A Sn-on-In substitution in cubic spinel ZnIn2O4 was studied in r2SCAN with HSE06 band edges (remark: Its formation energy is below zero at every Fermi level, so either the crystal takes up this defect in bulk, or a competing phase that would limit it isn't listed), where its transition level ε(+/0) measured from the VBM equals 2.92 eV and its transition level ε(+/0) measured down from the CBM equals 0.03 eV.

Within r2SCAN with HSE06 band edges, an As-site vacancy in loellingite FeAs2 (remark: further charges may be stable) is found to have a transition level ε(2+/+) measured from the VBM of 0.51 eV, a transition level ε(2+/+) measured down from the CBM of 0.80 eV, a transition level ε(+/-) measured from the VBM of 0.91 eV and a transition level ε(+/-) measured down from the CBM of 0.40 eV.

A Be-site vacancy in HgBeSe2 (#122) was studied in r2SCAN with HSE06 band edges, where its transition level ε(2+/0) measured from the VBM equals 0.39 eV, its transition level ε(2+/0) measured down from the CBM equals 1.47 eV, its transition level ε(0/2-) measured from the VBM equals 0.61 eV and its transition level ε(0/2-) measured down from the CBM equals 1.25 eV.

Interstitial In in 3R-AgInO2 was studied in r2SCAN with HSE06 band edges (remark: further charges may be stable), where its transition level ε(2+/+) measured from the VBM equals 0.50 eV, its transition level ε(2+/+) measured down from the CBM equals 1.12 eV, its transition level ε(+/0) measured from the VBM equals 1.56 eV and its transition level ε(+/0) measured down from the CBM equals 0.06 eV.

Within r2SCAN with HSE06 band edges, a S-on-Zn antisite in defect chalcopyrite ZnGa2S4 (remark: further charges may be stable) is found to have a transition level ε(-/2-) measured from the VBM of 2.19 eV and a transition level ε(-/2-) measured down from the CBM of 1.36 eV.

Within HSE06, a Ge-on-B substitution in Cd2B2O5 (#2) (on the 2i (0.33, 0.33, 0.66) site) is found to have a transition level ε(+/-) measured from the VBM of 3.21 eV and a transition level ε(+/-) measured down from the CBM of 1.14 eV.

Within HSE06, an In-on-Cd substitution in MgCd4Te5 (#160) (3a (0, 0, 0.2)) (remark: further charges may be stable) is found to have a transition level ε(+/0) measured from the VBM of 1.76 eV and a transition level ε(+/0) measured down from the CBM of 0.02 eV.

Interstitial H in In2Se2S (#12) was studied in DD-RSH-CAM (remark: The perfect crystal gains by a distortion that a defect or a carrier set off in another calculation, so it is probably unstable at 0 K, and these numbers are for the undistorted form), where its transition level ε(+/-) measured from the VBM equals 2.10 eV and its transition level ε(+/-) measured down from the CBM equals 0.26 eV.

N on Se's site in HgZn2Se3 (Cc) (site 4a at 0.14 0.26 0.87) was studied in r2SCAN+rVV10 with HSE06 band edges, where its transition level ε(0/-) measured from the VBM equals 0.04 eV and its transition level ε(0/-) measured down from the CBM equals 1.40 eV.

Within DD-RSH-CAM, a S-site vacancy in La4Si2O7S3 (#141) (4a (0, 0.75, 0.12)) (remark: further charges may be stable) is found to have a transition level ε(2+/+) measured from the VBM of 2.99 eV, a transition level ε(2+/+) measured down from the CBM of 1.44 eV, a transition level ε(+/0) measured from the VBM of 3.81 eV and a transition level ε(+/0) measured down from the CBM of 0.62 eV.

Within HSE06, Zn vacancy in ZnAl2Se4 (I-4) is found to have a transition level ε(-/2-) measured from the VBM of 1.22 eV and a transition level ε(-/2-) measured down from the CBM of 2.08 eV.

A Zr-on-Sc substitution in Y3ScO6 (#36) was studied in HSE06, where its transition level ε(+/0) measured from the VBM equals 4.65 eV, its transition level ε(+/0) measured down from the CBM equals 0.74 eV, its transition level ε(0/-) measured from the VBM equals 4.89 eV and its transition level ε(0/-) measured down from the CBM equals 0.50 eV.